Computed values

1. Sn7Ge (Cm): DFT (PBEsol) (remark: without LO-TO splitting) highest phonon wavenumber at q = 0 (without LO–TO splitting) 207 cm-1
2. AlYCO (R-3m): MACE-MPA-0 (machine-learned potential) (remark: without LO-TO splitting) highest phonon wavenumber at q = 0 (without LO–TO splitting) 653 cm-1